formula & symmetry & method & harmonic average of the effective mass of holes over crystal directions [mₑ] & highest Gamma-point phonon wavenumber of the calculated cell [cm-1] & ΔH_mix relative to Cs₃Au₂I (P4/mmm) and Cs₃Ag₂I (P4/mmm) [meV per atom] \\
\hline
Cs3AgAuI & I4/mmm & r²SCAN & 0.341 & 75.37 & 3.125 \\